Calculated properties

amorphous mixed oxide of indium, gallium and zinc in the atomic proportions 1:2:1, O atom (bonded to 2 Ga and 1 Zn; 2.80 Å from the defect) at an O vacancy holding one H (charge +1; as H on metal; the missing O was bonded to 2 In, 1 Ga and 1 Zn; nearest metals Zn at 2.0 Å, In at 2.2 Å, In at 2.3 Å, Ga at 2.5 Å and In at 3.3 Å) | HSE06 on r2SCAN geometries (remark: such values missed their lab check; a learned potential made the glass) | nuclear quadrupole coupling constant C_Q of ¹⁷O 6.50 MHz
amorphous mixed oxide of indium, gallium and zinc in the atomic proportions 3:2:1, O atom (bonded to 1 In, 2 Ga and 1 Zn at 1.88 to 2.22 Å), defect-free, melt-quenched sample 4 | r2SCAN with semicore states (remark: such values missed their lab check; a learned potential made the glass) | nuclear quadrupole coupling constant C_Q of ¹⁷O 2.74 MHz